{"formula": "monoclinic In₂Ga₃P₂As₃", "sg": "#8", "case": "neutral P-on-Ga antisite (next to 1 As and 3 P), 30-atom supercell", "xc": "DFT-PBEsol", "average nearest-neighbor outward relaxation at the defect site [Å]": 0.004, "largest host-atom relaxation distance [Å]": 0.094}
{"formula": "orthorhombic FeNi₄ (001)", "sg": "#71", "case": "6.1 Å slab", "xc": "vdW-DF-cx", "electronic DOS in a window of about ±0.2 eV centered on the Fermi energy [states/eV per atom]": 1.729, "near-E_F spin polarization [%]": -71.91, "highest spin moment of any atom [μ_B]": 2.523}